Within PBE0-D3(BJ)//ωB97X-D3(BJ), the gas-phase ligand exchange Ru(C2H5)Cp(CO)2 + AlCl3 → Ru(C2H5)Cl(CO)2 + AlCpCl2 (remark: not checked against measurements) is found to have a heat of reaction ΔH at 298 K of 140.5 kJ/mol. Within GGA-PBEsol, F migration by the interstitial mechanism in MnP-type NiSi (space group Pnma) (path: the lowest for long-range travel along one line) (remark: a rival form or path lies close; not checked against measurements) is found to have an activation volume for migration (positive when the barrier increases with pressure) of -2.5 Å^3, a strain derivative of the migration barrier for biaxial strain in the (001) plane (tensile positive) of 16 meV/% and a strain derivative of the migration barrier for uniaxial stress along [100] (tensile strain positive) of 22 meV/%. The reaction N-H* + MoO2Cl2 → N-MoO2Cl* + HCl at a full inhibitor layer of 1,2,4-triazole (bound by triazole + NH2* → C2H2N3* + NH3; 3.4 per nm²), less one molecule per cell, on amorphous Si3N4 with 4.3 NH2 and 4.3 NH per nm² (1.16 nm² cell, gas at 10 Pa) was studied in transition-state theory on HSE06-D3(BJ)//r²SCAN+rVV10 (remark: not checked against measurements; its edge-sharing tetrahedra may be unusually reactive; one patch of a glass that a learned potential made; the slab has a lower form; with estimated vibrations), where its Arrhenius activation energy at 400 °C, relative to the adsorbed state equals 1.49 eV, its log10 of the forward rate constant from the adsorbed state (s⁻¹) at 400 °C equals 2.0, its log10 of the backward rate constant (s⁻¹) at 400 °C equals 11.5 and its log10 of the probability of reaction per gas-surface collision at 400 °C equals -5.2. Within r²SCAN+rVV10, a free-standing (01-12) film of 4 cation layers cut from α (corundum, R-3c) Ga2O3 (indexed on a 5.0 × 5.0 × 13.4 Å cell, bare) (remark: not checked against measurements) is found to have an E$_{surf}$ (mean of both faces) of 1.74 J/m^2, an energy relative to the bulk β (C2/m) phase of 720.1 meV per cation, an energy of the crystal that it was cut from relative to the bulk β (C2/m) phase of -1.3 meV per cation and a magnitude of the vacuum potential step across the slab of 0.00 eV. lanthanum-doped wurtzite AlN (16.7% of cation sites) ((0001) film, biaxial strain ε = -3%, one Al$_{40}$La$_{8}$N$_{48}$ quasirandom cell, no domain walls) was studied in GGA-PBEsol (remark: not checked against measurements), where its C11 equals 290 GPa, its C12 equals 160 GPa, its C13 equals 112 GPa, its C33 equals 330 GPa and its C44 equals 63 GPa. Within B2GP-PLYP-D3(BJ)//ωB97X-D3(BJ), the gas-phase dissociative ionization e⁻ + P(CF3)3 → P(CF3)2⁺ (rearranged) + CF3 + 2 e⁻ (remark: not checked against measurements) is found to have a thermochemical onset at 0 K of 11.39 eV. the gas-phase dissociative electron attachment e⁻ + CoCl2(PMe3) → CoCl2⁻ + PMe3 was studied in B2GP-PLYP-D3(BJ)//ωB97X-D3(BJ) (remark: not checked against measurements; spin-contaminated), where its thermochemical onset at 0 K equals -1.33 eV. An In atom (bonded to 5 O at 2.03 to 2.22 Å) in amorphous In-Ga-Zn oxide (In:Ga:Zn = 2:1:1) (defect-free, quenched sample 3) was studied in r²SCAN with semicore states (remark: such values missed their lab check, which had only other elements; a learned potential made the glass), where its ¹¹⁵In quadrupolar coupling constant C_Q equals 249 MHz. An O atom (bonded to 3 W of the surface) of reacted NO (split into N (on W) and O (on W)) on bare W(110) (coverage 0.88 per nm²) was studied in r²SCAN ΔSCF on r²SCAN+rVV10 geometries (remark: not checked against measurements; other products may be lower), where its shift in O 1s core ionisation energy (binding energy plus adsorbate-free surface work function) relative to oxygen attached to 2 H in H$_{2}$O gas equals -4.42 eV, its initial-state (IS) shift of the O 1s core-electron binding energy from that of O attached to 2 H in gaseous H$_{2}$O, corrected by adding the adsorbate-free surface's work function equals 1.50 eV and its core-hole relaxation component of the oxygen 1s binding energy shift relative to O bonded to 2 H in an isolated H$_{2}$O molecule, vacuum-aligned by adding the work function of the adsorbate-free slab equals -5.92 eV. Within r²SCAN with HSE06 band edges, Cu on Zr's site in monoclinic ZrO2 (space group P21/c) (remark: this method missed its lab check) is found to have a q$_{min}$ (lowest stable charge state) of -3 e. an isolated neutral Be–Ir atom pair (lowest-energy electronic solution found, vs. two non-interacting atoms) was studied in scalar-relativistic ωB97M-V (remark: not checked against measurements; lacks spin-orbit coupling, which matters here), where its potential energy of interaction with the atoms 0.7 Å apart equals 160.0 eV, its potential energy of interaction with the atoms 0.8 Å apart equals 94.89 eV, its potential energy of interaction with the atoms 0.9 Å apart equals 56.82 eV, its potential energy of interaction with the atoms 1 Å apart equals 34.27 eV, its potential energy of interaction with the atoms 1.1 Å apart equals 20.76 eV and its potential energy of interaction with the atoms 1.2 Å apart equals 12.44 eV. Within transition-state theory on ωB97M-V//r²SCAN+rVV10, the reaction Si-H* + HfCp(NMe2)3 → Si-Hf(C5H5)(NMe2)2* + HNMe2 (ligand exchange on a hydrogen-ended surface) on Si(100)-(2×1) with H-Si-Si-H surface dimers (surface supercell of 1.18 nm²) (remark: not checked against measurements) is found to have a log10[k(100 °C)/s⁻¹], starting from the adsorbed state of 2.1, a log10[k(200 °C)/s⁻¹], starting from the adsorbed state of 4.3, a log10[k(300 °C)/s⁻¹], starting from the adsorbed state of 5.7 and a log10[k(400 °C)/s⁻¹], starting from the adsorbed state of 6.7. Within r2SCAN meta-GGA, a Ga atom (bonded to 4 O; 2.67 Å from the defect) at an O vacancy holding one H (charge -1; as H on metal; the missing O was bonded to 1 In, 1 Ga and 1 Zn; nearest metals In at 1.9 Å, Ga at 2.1 Å, Zn at 2.1 Å, Ga at 2.8 Å and Ga at 3.2 Å) in amorphous InGaZnO$_{4}$ (remark: such values missed their lab check; a learned potential made the glass; it may ionize in a larger cell; metals trap two of the electrons, and in HSE06 such forms are almost never as stable as charge +1) is found to have a C_Q(⁷¹Ga) of -14.0 MHz and a η$_{Q}$ of 0.71. the hydrolysis of the Si–C bond of SiF$_{3}$-CH$_{3}$ (a low-k organosilicate cluster model) in aqueous solution (in neat water with 3 additional explicit waters, associative route) was studied in DLPNO-CCSD(T)/CBS//B3LYP-D4 plus ωB97M-V/SMD solvation (remark: this method missed its lab check), where its free energy of activation ΔG$_{act}$ (25 °C, max. rise from reactants or any prior minimum) equals 166.3 kJ/mol and its log10 of the Eyring rate constant per bond (s⁻¹) in pure water at 25 °C equals -16.3. an N vacancy near the interface of Al2O3 on GaN(0001) (4.1 Å into the GaN from interface 1, the Ga face, (0001), of GaN against Al2O3, at a site bonded to 4 Ga, Fermi level at the VBM of GaN, against N2 molecules) was studied in HSE06 hybrid DFT (remark: one site in one model; not checked against measurements), where its formation energy, charge state +3 equals 0.21 eV, its formation energy, charge state +2 equals 0.73 eV, its formation energy, charge state +1 equals 1.18 eV, its formation energy, charge state 0 equals 4.13 eV and its formation energy, charge state -1 equals 7.15 eV. Within a collision-limit estimate on ωB97M-V//PBE0-D3(BJ), the gas-phase reaction Ti(C5Me5)(NH2)3 → Ti(C5Me5)(NH2)2 + NH2 (remark: not checked against measurements) is found to have a log₁₀ of the upper-bound high-pressure-limit rate coefficient in s⁻¹ at 200 °C of -15.3, a log₁₀ of the upper-bound high-pressure-limit rate coefficient in s⁻¹ at 300 °C of -9.4 and a log₁₀ of the upper-bound high-pressure-limit rate coefficient in s⁻¹ at 400 °C of -5.3.